First-principles data

1. Mn-Pd-Co compound MnPdCo2 in P4mm, No. 99, +1.5% strain along the [001] axis, no transverse cell relaxation: PBE nearest-neighbor distance averaged over all atoms 2.531 Å, shortest Co nearest-neighbour distance 2.423 Å, d_max from Co to its first coordination shell 2.969 Å
2. tantalum tungsten sulfide TaWS4 in P-6m2, No. 187, (0001) plane strained biaxially by +1%, remaining dimensions unchanged: PBE+D3(BJ) nearest-neighbor distance averaged over all atoms 2.443 Å, shortest S nearest-neighbour distance 2.429 Å, d_max from S to its first coordination shell 2.457 Å
3. zirconium titanium nitride ZrTiN2 in R-3m, No. 166, (0001) plane strained biaxially by -3.6%, remaining dimensions unchanged: PBE nearest-neighbor distance averaged over all atoms 2.135 Å, shortest Zr nearest-neighbour distance 2.225 Å, d_max from Zr to its first coordination shell 2.225 Å
4. Hg-Bi compound Hg3Bi2 in Pn-3m, No. 224, using the Sn3Bi2 cell parameters: PBEsol nearest-neighbor distance averaged over all atoms 3.119 Å, average of the 4 shortest interatomic distances from the Hg site 3.119 Å
5. SnHfSiO6 in P2, No. 3, (001) plane strained biaxially by +2%, remaining dimensions unchanged: PBE nearest-neighbor distance averaged over all atoms 1.783 Å, shortest Hf nearest-neighbour distance 1.949 Å, d_max from Hf to its first coordination shell 1.960 Å
6. Au4NF in P-43m, No. 215, 2.5 GPa: PBEsol (remark: doubtful) nearest-neighbor distance averaged over all atoms 2.004 Å, shortest Au nearest-neighbour distance 1.973 Å
7. Zr3Cl4F2, ultrathin sheet, uniaxial strain of +1.5% in the sheet plane, transverse to the shortest primitive vector, no Poisson relaxation: PBEsol nearest-neighbor distance averaged over all atoms 2.390 Å, thickness t measured between outermost atomic centres 3.545 Å, shortest Cl nearest-neighbour distance 2.573 Å, d_max from Cl to its first coordination shell 2.591 Å
8. L12 PtAu3 in Pm-3m, +1% uniaxial strain along [111], other dimensions held: r²SCAN nearest-neighbor distance averaged over all atoms 2.883 Å, shortest Pt nearest-neighbour distance 2.883 Å, d_max from Pt to its first coordination shell 2.902 Å
9. Mg3PAs in Pmm2, No. 25, (001) plane strained biaxially by +3%, remaining dimensions unchanged: PBEsol nearest-neighbor distance averaged over all atoms 2.654 Å, shortest P nearest-neighbour distance 2.627 Å, d_max from P to its first coordination shell 2.704 Å
10. Ge2Si3 in R-3m, +4.5% biaxial strain in the (11-20) plane, other dimensions held: PBE nearest-neighbor distance averaged over all atoms 2.466 Å, shortest Si nearest-neighbour distance 2.446 Å, d_max from Si to its first coordination shell 2.523 Å
11. hafnium titanium vanadium nitride HfTiVN3 in P3m1, No. 156, using the HfTiNbN3 cell parameters: LDA nearest-neighbor distance averaged over all atoms 2.151 Å, average of the 6 shortest interatomic distances from the V site 2.131 Å
12. InGaNAs in R3m, +3.38% shear strain between [0001] and [1-100]: PBEsol nearest-neighbor distance averaged over all atoms 2.237 Å, shortest Ga nearest-neighbour distance 2.131 Å, d_max from Ga to its first coordination shell 2.135 Å
13. CoNi4Al5 in P4/mmm, +1% uniaxial strain along [100], other dimensions held: PBEsol nearest-neighbor distance averaged over all atoms 2.478 Å, shortest Al nearest-neighbour distance 2.467 Å, d_max from Al to its first coordination shell 2.487 Å
14. lead hafnium titanium oxide Pb2HfTiO6 in P4mm, No. 99, (001) plane strained biaxially by +2%, remaining dimensions unchanged: PBEsol nearest-neighbor distance averaged over all atoms 2.056 Å, shortest Ti nearest-neighbour distance 1.749 Å, d_max from Ti to its first coordination shell 2.001 Å
15. SnMoS2Se2, ultrathin sheet: PBEsol nearest-neighbor distance averaged over all atoms 2.469 Å, thickness t measured between outermost atomic centres 3.131 Å, a-axis length 3.459 Å, length of lattice vector b 6.588 Å, average of the 6 shortest interatomic distances from the Mo site 2.494 Å
16. PtPdNi2Ge4 in Pm, +2% biaxial strain in the (001) plane, other dimensions held: PBEsol nearest-neighbor distance averaged over all atoms 2.417 Å, shortest Ni nearest-neighbour distance 2.391 Å, d_max from Ni to its first coordination shell 2.550 Å
17. Mo2SeS3, ultrathin sheet, in-plane strain: +0.8%, biaxial: PBE nearest-neighbor distance averaged over all atoms 2.438 Å, thickness t measured between outermost atomic centres 3.442 Å, shortest Se nearest-neighbour distance 2.548 Å, d_max from Se to its first coordination shell 2.551 Å
18. copper aluminum selenide Cu2AlSe2 in I4/mmm, No. 139, using the Cu2TlSe2 cell parameters: PBEsol nearest-neighbor distance averaged over all atoms 2.644 Å, average of the 8 shortest interatomic distances from the Al site 3.294 Å
19. tungsten molybdenum selenide WMoSe4 in P-3m1, No. 164, (0001) plane strained biaxially by +4.5%, remaining dimensions unchanged: PBE+D3(BJ) nearest-neighbor distance averaged over all atoms 2.565 Å, shortest W nearest-neighbour distance 2.568 Å, d_max from W to its first coordination shell 2.568 Å
20. NbSSe, ultrathin sheet: PBE nearest-neighbor distance averaged over all atoms 2.526 Å, thickness t measured between outermost atomic centres 3.232 Å, a-axis length 3.413 Å, average of the 6 shortest interatomic distances from the Nb site 2.550 Å
21. Sn2Mo2N5F5 in Pm, No. 6, applied [001]–[010] shear of +0.75%: PBEsol (remark: doubtful: the cells may differ in a second way, such as a distortion that only some of them made, so their differences needn't come from the stated change) nearest-neighbor distance averaged over all atoms 1.918 Å, shortest Sn nearest-neighbour distance 1.946 Å, d_max from Sn to its first coordination shell 2.400 Å
22. Sc2SeTe2, sheet, +1.2% uniaxial strain in its plane, at right angles to a shortest lattice vector: PBEsol nearest-neighbor distance averaged over all atoms 2.767 Å, thickness t measured between outermost atomic centres 6.616 Å, shortest Sc nearest-neighbour distance 2.616 Å, d_max from Sc to its first coordination shell 3.014 Å, in-plane transverse strain -0.268 %
23. vanadium platinum selenide VPtSe4 in C2/m, No. 12, (100) plane strained biaxially by -2.4%, remaining dimensions unchanged: PBE+D3(BJ) nearest-neighbor distance averaged over all atoms 2.487 Å, shortest V nearest-neighbour distance 2.481 Å, d_max from V to its first coordination shell 2.487 Å
24. tin platinum selenide SnPtSe4 in P-3m1, No. 164, using the VPtSe4 cell parameters: PBE+D3(BJ) nearest-neighbor distance averaged over all atoms 2.575 Å, average of the 6 shortest interatomic distances from the Sn site 2.665 Å